DFT results

With r²SCAN's bands with HSE06's correction to the gap (with spin-orbit coupling), we obtain for SnAlPtIrHf2Li2 in R3m (temperature: 300, doping: 20) a calculated signed energy gap E_g including SOC (negative for overlapping bands) of 1.92 eV.